1. In5P2Sb3 in No. 44, +1% strain applied along the [010] axis: LDA V/N 30.2 Å³ per atom